Calculated properties

Calculations on scission of surface-bound CHCC into surface-bound CH and C2 on Co(0001) with rev-vdW-DF2 (remark: this method missed its lab check) yield a forward activation barrier from the adsorbed reactant of 1.06 eV.
Calculations on Mo(CO)6 adsorbed on a-HfO<sub>2</sub> (6.7 OH/nm²) (1.19 nm² cell) with HSE06-D3(BJ)//r²SCAN+rVV10 (remark: not checked against measurements; one patch of a glass that a learned potential made) yield an energy of molecular adsorption, with negative values meaning bound of -0.97 eV.
With scalar-relativistic r²SCAN, we obtain for an isolated pair of neutral Rb and Cs atoms (lowest electronic state found, classical scattering by the repulsive part of the potential, Rb striking Cs at rest, by laboratory energy) (remark: not checked against measurements) a −(1/N)(dE/dx)_n at E = 164 eV of 487 eV Å², a −(1/N)(dE/dx)_n at E = 493 eV of 853 eV Å², a −(1/N)(dE/dx)_n at E = 1643 eV of 1480 eV Å² and a −(1/N)(dE/dx)_n at E = 4929 eV of 2340 eV Å².
With r²SCAN+rVV10, we obtain for the band of the C-H stretch of CH3 bonded to N (the lower in wavenumber of 2 such; 2 modes per cell) at the reacting site after the step N-H* + SiMe2(NMe2)2 → N-SiMe2(NMe2)* + HNMe2 on β-Si<sub>3</sub>N<sub>4</sub>(0001) (NH<sub>2</sub>: 6.0 nm⁻², NH: 6.0 nm⁻²) (1.5 nm² cell) (remark: not checked against measurements; the product may have lower forms) an IR intensity per cell from the dynamic dipole normal to the surface of 120 km/mol.
With ωB97M-V/C-PCM//B3LYP-D4, we obtain for the aqueous cleavage of the B-O bond of B(OH)2-OSi(OH)3 (a cluster model of borosilicate glass) by water (helped by acetic acid) (3 further explicit waters, etchant at 1 mol/L, associative path) (remark: this method missed its lab check) a ΔG<sub>RC</sub> relative to isolated reactants (T = 25 °C) of 10.2 kJ mol⁻¹, a Gibbs energy of activation Δ‡G for TS1 measured from the isolated reactants (formation of the B-O bond, 25 °C) of 44.5 kJ mol⁻¹, a Gibbs energy change from the separated reactants to the first intermediate (adduct) at 25 °C of 28.5 kJ mol⁻¹, a ΔG(separated reactants → adduct Int2) at 25 °C of 48.1 kJ mol⁻¹, a G<sub>rel</sub> of the 3rd TS (B-O bond-breaking step, T = 25 °C, zero at isolated reactants) of 49.6 kJ mol⁻¹ and a Gibbs free energy of the product complex relative to the separated reactants at 25 °C of 22.0 kJ mol⁻¹.
With harmonic transition-state theory on rev-vdW-DF2, we obtain for the reaction PH* → H* + P* on Al/Ir-terminated IrAl(110) (remark: this method missed its lab check on barriers; the saddle is mainly another motion than the bond's breaking) a log10 k<sub>fwd</sub> (s⁻¹) at 200 °C of 8.1, a log10 k<sub>fwd</sub> (s⁻¹) at 300 °C of 9.0, a log10 k<sub>fwd</sub> (s⁻¹) at 400 °C of 9.7 and a 300 °C reverse rate constant per site at unit coverages, log10(k/s⁻¹) of 3.5.
With r²SCAN+rVV10, we obtain for the band of the antisymmetric Si-H stretch of SiH2 bonded to C and Ge (one mode per cell) at the reacting site after the step SiH3CH3(g) → SiH2CH3* + H* (at neighbouring atoms of two dimers in one row (bare Ge and bare Ge)) on bare Si(001)-2×1 (2.4 nm² cell) (remark: the product may have lower forms) a wave number (harmonic) of 2215 cm-1, a Morse-corrected vibrational frequency of 2137 cm-1 and an ω<sub>harm</sub> (D in place of H) of 1600 cm-1.
Calculations on the reaction Mo((CH3)3CN)* → Mo(CH3C(CH2)(CH3)N)* + H* on Mo(111) with r²SCAN+rVV10//rev-vdW-DF2 (remark: the same calculation in rev-vdW-DF2 missed its lab check) yield a forward activation barrier from the adsorbed reactant of 0.87 eV.
Calculations on the gas-phase reaction cyclo[CH(SiH3)CHCHCHCH] → cyclo[C(SiH3)CHCHCHCH] + H with PBE0-D3(BJ) (remark: not checked against measurements) yield a molar reaction enthalpy at 298 K of 339.4 kJ mol⁻¹ and a ΔS at 298 K and 1 bar of 129 J/(mol K).
With PBEsol, we obtain for the point defect Va<sub>Zr</sub> in AlZr<sub>3</sub> in Pm-3m, #221 (remark: the same calculation in r2SCAN missed its lab check on diffusion in compounds) an effective E<sub>f</sub> of the defect in stoichiometric material at 300 °C of 2.16 eV.
With rev-vdW-DF2//r²SCAN+rVV10, we obtain for the reaction MoO2(acac)2 → C10H13MoO6* + H* (by C-H scission; MoO2(acac)2 = bis(acetylacetonato)dioxomolybdenum) on bare (110) face of tungsten (1.48 nm² cell) (remark: r2SCAN+rVV10 missed its lab check on barriers; other bonds change too; the adsorbed molecule has a nearly broken bond) a surface reaction barrier starting from the adsorbed state of -0.10 eV.
With ωB97M-V//ωB97X-D3(BJ), we obtain for the gas-phase dissociation Ti(OMe)3(SMe)⁺ → Ti(OMe)2(SMe) + OCH3⁺ (rearranged) (remark: not checked against measurements) an E<sub>diss</sub> at 0 K of 3.29 eV.
With r²SCAN-D4//ωB97X-D3(BJ), we obtain for the electron-attachment-induced cleavage of vapor-phase SiHCl into neutral SiH and the atomic chlorine anion (remark: not checked against measurements) an E<sub>th</sub> (thermochemical, 0 K) of 0.84 eV.
Calculations on the reaction CHC* → CH* + C* on Al/Sc-terminated Al3Sc(111) precovered with 13.8 Al per nm² (1.16 nm² cell) with r²SCAN+rVV10//rev-vdW-DF2 (remark: not checked against measurements) yield a Δ<sub>r</sub>E for separately adsorbed species of -1.10 eV.
With HSE06 on r²SCAN geometries, we obtain for an In atom (neighbours O at 2.07, 2.10, 2.12, 2.22, 2.33 and 2.40 Å; nearest metal Ga at 2.98 Å; 5.49 Å from the defect) at an O vacancy (charge +1; the missing O was bonded to 2 In and 1 Ga; nearest metals In at 2.0 Å, In at 3.0 Å, Ga at 3.1 Å, Ga at 3.2 Å and Ga at 3.3 Å) in a-In-Ga-O (cation ratio In:Ga = 1:1) (remark: a learned potential made the glass; this form is never the stable one in HSE06) an atomic s spin population ρ<sub>s</sub> in the PAW sphere of 0.002 electrons, a p-projected spin density integrated over the atomic PAW sphere of 0.001 electrons and a d contribution to the atomic spin moment inside the PAW sphere of 0.001 electrons.
Calculations on the elementary step CH<sub>4</sub>* → CH<sub>3</sub>* + H* on CHC-covered Rh(111) with 4.0 preadsorbed CHC per nm² (1.01 nm² cell) with RPBE//rev-vdW-DF2 (remark: not checked against measurements; the surface itself rearranges; the layer rearranges into a lower form than its reference) yield a Δ<sub>r</sub>E for separately adsorbed species of 0.58 eV.
With r2SCAN, we obtain for Al dissolved in hafnium in P6<sub>3</sub>/mmc, #194 (remark: this method missed its lab check on differences between solutes) an equilibrium activation enthalpy of vacancy-assisted diffusion, with its most stable site as the zero of energy of 3.61 eV.
Calculations on the reaction Al(CH3)2ClF* → Al(CH3)2F* + Cl* on Al-terminated Al3Ta(110) with harmonic transition-state theory on optB88-vdW//rev-vdW-DF2 (remark: the same calculation in rev-vdW-DF2 missed its lab check on barriers) yield a log10 k<sub>fwd</sub> (s⁻¹) at 200 °C of 5.8, a log10 k<sub>fwd</sub> (s⁻¹) at 300 °C of 7.1, a log10 k<sub>fwd</sub> (s⁻¹) at 400 °C of 7.9 and a 300 °C reverse rate constant per site at unit coverages, log10(k/s⁻¹) of 9.4.
Calculations on the N_O defect in a-In-Zn-O (In/Zn = 1/5) with HSE06 (relaxed in HSE06) (remark: a learned potential made the glass; not checked against measurements, and a related check on crystals missed) yield a site-to-site variation (standard deviation) of the +1/-1 defect level of 0.20 eV, a site-to-site variation (standard deviation) of the +1/0 defect level of 0.32 eV, a site-to-site variation (standard deviation) of the 0/-1 defect level of 0.14 eV, an intersite standard deviation of the height of the (+1/-1) level above the top of the valence band of 0.22 eV, an intersite standard deviation of the height of the (+1/0) level above the top of the valence band of 0.34 eV and an intersite standard deviation of the height of the (0/-1) level above the top of the valence band of 0.16 eV.
With binary-encounter-Bethe (BEB) theory on Hartree-Fock orbitals with an ωB97M-V threshold, we obtain for gaseous InCl(OMe) (name: chloro(methoxo)indium) (remark: not checked against measurements) a total electron impact ionisation cross-section at 70 eV of 11.2 Å², a total electron impact ionisation cross-section at 100 eV of 11.1 Å², a total electron impact ionisation cross-section at 200 eV of 9.09 Å², a total electron impact ionisation cross-section at 500 eV of 5.54 Å² and a total electron impact ionisation cross-section at 1000 eV of 3.43 Å².
Calculations on randomly located nitrogen vacancy defects (V_N) in ditungsten nitride in I4<sub>1</sub>/amd, #141 (3.1 per 100 lattice sites, or 9% of the N sites) with PBEsol yield a ρ of 17.9 g/cc and a relative volume difference from the pristine crystal with the same number of sites (uncertain by 0.5 percentage points or more) of -1.0 %.
Calculations on one CO2 molecule in amorphous porous organosilicate (SiCOH) with a 2:3 molar ratio of methyl groups to silicon (Si<sub>27</sub>C<sub>18</sub>O<sub>45</sub>H<sub>54</sub> structural model) with rev-vdW-DF2 on r²SCAN+rVV10 geometries (remark: not checked against measurements; the glass is a bond-switching model) yield a binding energy at the deepest site in the host (free gas as zero, negative if bound, median across 5 cells) of -0.34 eV.
Calculations on the etch step (*O)2Si(OH)2 + HF(g) → (*O)2SiF(OH) + H2O(g) (HF replacing OH, with a neighbouring group of the surface as the proton's relay) on amorphous SiO2 with 4.1 OH per nm² (at a site where one Si atom starts bonded to O at 1.60, O at 1.63, O at 1.64, O at 1.64 Å, 1.45 nm² cell) with r²SCAN+rVV10 (remark: one patch of a glass that a learned potential made; one site of one small amorphous model; the surface is metastable, as it has a lower form) yield a change in zero-point energy from the adsorbed state to the transition state of -0.06 eV, a zero-point vibrational energy correction to the TS energy, with separated reactants as the zero of energy of 0.00 eV, a zero-point vibrational energy correction to the adsorption energy before reaction of 0.06 eV and a change in zero-point energy from the separated reactants to the separated products of -0.02 eV.
With LAK + Boltzmann transport with a constant mean free path, we obtain for B33 TiNi in Cmcm (r2SCAN structure, axes a < c < b) (remark: the same calculation in r2SCAN missed its lab check) an ordinary low-field Hall coefficient R<sub>H</sub> for B ∥ a at 295 K (negative for electrons) of -3.16 ×10⁻¹⁰ m³/C, an ordinary R<sub>H</sub> (B ∥ b, B → 0, 295 K) of 0.452 ×10⁻¹⁰ m³/C, an ordinary Hall coefficient R<sub>0</sub> in the low-field limit (T = 295 K, H ∥ c, negative for electrons) of -2.86 ×10⁻¹⁰ m³/C and a low-field ordinary Hall constant at 295 K, averaged over field directions (positive if hole-like) of -1.85 ×10⁻¹⁰ m³/C.